{"compound": "K3OBr", "space_group": "P4/mbm", "method": "HISS", "calculated direct gap Eg,dir [eV]": 2.775}
{"compound": "(11-20) I1 K1 O6 Pt1 surface", "space_group": "P312, no. 149", "system": "d_slab = 7.8 Å", "method": "hybrid DFT (HSE06)", "electron affinity (EA) [eV]": 4.99}
{"compound": "Hf1 O8 Sr6", "space_group": "Fm-3m, no. 225", "system": "Br substituting for O (6-fold site), x_Br = 6.25%", "method": "SCAN+rVV10", "calculated maximum gap around the Fermi energy [eV]": 3.800, "calculated E_LUMO − E_HOMO [eV]": 0.000}
{"compound": "Co3 Ni2 Pt1", "system": "(100)-cut slab, slab thickness of about 11 Å, indexed in the ordered cell, Ni atoms nearest the surface replaced with Fe", "method": "PBEsol+DMFT", "calculated electronic band gap [eV]": 0.00}
{"compound": "Co1 Rh3 Zr4", "space_group": "Pm, no. 6", "method": "hybrid DFT (HSE06)", "calculated electronic band gap [eV]": 0.00}
{"compound": "(110) Al5 Fe3 surface", "space_group": "P4/mmm, no. 123", "system": "d_slab = 4.1 Å", "method": "DFT (r2SCAN)", "mean distance to the closest neighbouring atom [Å]": 2.518, "film thickness t from the outermost nuclear positions [Å]": 2.998, "minimum distance between any two atoms [Å]": 2.489}
{"compound": "Ni1 Pt1 Ru2", "space_group": "P4mm, no. 99", "method": "rVV10", "remark": "doubtful", "electronic density of states near the Fermi level (within about 0.4 eV) [states/eV per atom]": 1.174}
{"compound": "ordered ZnTe0.25Se0.75", "space_group": "R-3m, no. 166", "method": "DFT (LDA)", "remark": "doubtful: it includes the strain energy of another functional's geometry", "energy relative to the composition-weighted average of ZnTe and ZnSe in their R-3m forms [meV per atom]": 5.724}